DFT results

According to PBEsol, indium interstitial migration in cubic scandium sesquioxide (Ia-3) (path: the lowest for long-range travel, charge +1) (remark: a rival form or path lies close; not checked against measurements) has a migration volume ΔVm = ∂Em/∂P of 9.2 Å^3, a rate of change of the diffusion barrier with equibiaxial tensile strain in the (001) plane, lowest value over orientations of -121 meV/%, a maximum ∂Em/∂ε_biax over orientations, (001) plane, tensile strain positive of -103 meV/%, a minimum strain derivative of the migration barrier over orientations, uniaxial stress along [110] (tensile strain positive) of -88 meV/% and a largest (most positive) strain coefficient of the migration energy among orientations, under uniaxial tension along [110] of -4 meV/%.
According to RPBE, diffusion of the Ru_Nb-V_Nb complex in bcc columbium (path: the lowest for long-range travel) (remark: an unconfirmed saddle; the same calculation in PBEsol missed its lab check) has a migration volume ΔVm = ∂Em/∂P of 1.3 Å^3, a rate of change of the diffusion barrier with equibiaxial tensile strain in the (110) plane, lowest value over orientations of -39 meV/%, a maximum ∂Em/∂ε_biax over orientations, (110) plane, tensile strain positive of 25 meV/% and a strain sensitivity of the diffusion (migration) barrier, ∂Em/∂ε, uniaxial stress along [100], tension positive of -4 meV/%.
At the PBEsol level, molybdenum interstitial migration in sinoite (disilicon dinitride oxide) (path: the lowest for long-range travel along one line, charge +2) (remark: a rival form or path lies close; not checked against measurements) shows a migration volume ΔVm = ∂Em/∂P of -0.3 Å^3.